Formula & Symmetry & System & Method & Long-wave refractive index by independent particles & Long-wave birefringence by independent particles & measured \\
\hline
pyrochlore Hg$_{2}$Nb$_{2}$O$_{7}$ & - & gap: HSE06, wavelength: 589, thickness: 500 & r2SCAN with independent particles and HSE06's gap, at long wavelengths & 2.43 & 0.000 & - \\
monoclinic Ag2 S2 Se1 Sn1 & Cc & gap: HSE06, wavelength: 589, thickness: 500 & r2SCAN with independent particles and HSE06's gap, at long wavelengths & 2.81 & 0.159 & - \\
cubic Ac1 Ga1 O3 & Pm$\bar{3}$m & gap: HSE06, wavelength: 365, thickness: 500 & r2SCAN with independent particles and HSE06's gap, at long wavelengths & 2.04 & 0.000 & - \\
rhombohedral tricalcium borate & R$\bar{3}$c & gap: HSE06, wavelength: 589, thickness: 500 & r2SCAN with independent particles and HSE06's gap, at long wavelengths & 1.71 & 0.090 & - \\
tetragonal tribarium silicate & I4/mcm & gap: HSE06, wavelength: 589, thickness: 500 & r2SCAN with independent particles and HSE06's gap, at long wavelengths & 1.844 & 0.008 & - \\
α-strontium metasilicate & C2/c & gap: HSE06, wavelength: 589, thickness: 500 & r2SCAN with independent particles and HSE06's gap, at long wavelengths & 1.61 & 0.026 & refractive index 1.637 (at 589 nm, along c) \\
triclinic Ge4 S3 Se1 & P$\bar{1}$ & gap: HSE06, wavelength: 589, thickness: 500 & r2SCAN+rVV10 with independent particles and HSE06's gap, at long wavelengths & 3.306 & 0.055 & - \\
Na2ZrSe3 & C2/m & gap: HSE06, wavelength: 589, thickness: 500 & r2SCAN with independent particles and HSE06's gap, at long wavelengths & 2.585 & 0.186 & - \\